DFT results

silicon, S–vacancy defect pair (SSi–VSi), charge +1, spin 1/2, about Cs symmetry, nucleus: Si with 4 Si at 2.35 to 2.36 Å, 3.83 Å from the atom with the most spin, mean of 2 alike by DD-PBE0 on HSE06 geometries -> net spin on the atom (in its Voronoi cell) 0.037 electrons